{"compound": "InPd6Sr2P", "space_group": "Pmmn", "method": "r2SCAN", "electrons per atom (filled shells, Pd 4d)": 9.4, "band centre from the Fermi level (filled shells, Pd 4d) [eV]": -2.89, "electrons per atom (filled shells, In 5s)": 1.3, "band centre from the Fermi level (filled shells, In 5s) [eV]": -6.08, "electrons per atom (filled shells, In 5p)": 2.3, "band centre from the Fermi level (filled shells, In 5p) [eV]": -2.42}
{"compound": "Sn3Na4S8", "space_group": "C2/c", "method": "r2SCAN", "electrons per atom (filled shells, Sn 5s)": 1.2, "band centre from the valence band top (filled shells, Sn 5s) [eV]": -7.70, "electrons per atom (filled shells, Sn 5p)": 2.0, "electrons per atom (filled shells, S 3p)": 4.8, "band centre from the valence band top (filled shells, S 3p) [eV]": -1.59}
{"compound": "Pt3RhSe8", "space_group": "R-3m", "method": "r2SCAN+rVV10", "electrons per atom (filled shells, Pt 5d)": 8.4, "band centre from the Fermi level (filled shells, Pt 5d) [eV]": -3.97, "electrons per atom (filled shells, Rh 4d)": 7.9, "band centre from the Fermi level (filled shells, Rh 4d) [eV]": -2.43, "electrons per atom (filled shells, Se 4p)": 4.3, "band centre from the Fermi level (filled shells, Se 4p) [eV]": -3.29}
{"compound": "YGeF7", "space_group": "P21/c", "method": "r2SCAN", "electrons per atom (filled shells, F 2p)": 5.6, "band centre from the valence band top (filled shells, F 2p) [eV]": -1.67}